Compound  Space group  Method  Worst-axis ρ0λ [×10⁻¹⁶ Ω m²]
Pd7InS2 (palladium indium sulfide)  No. 139  DFT-r2SCAN  22.3